DFT results

With MACE-MPA-0+D3(BJ) (machine-learned potential), we obtain for rhombohedral PbSiPAs (R3m) a min. optical phonon freq. at Γ (imag. as negative) of 12.10 cm-1.